Simulation summary

| Crystal | Symmetry | System | Theory | Remark | Hole effective mass mh* harmonically averaged over directions [m_0] |
|---|---|---|---|---|---|
| Al2SeS | P6_3mc | 2D sheet, 1 layer thick | r2SCAN+rVV10 | doubtful | 2.886 |
| In4SiGe3O14 | R-3m | - | PBE+D3(BJ) | doubtful | 4.849 |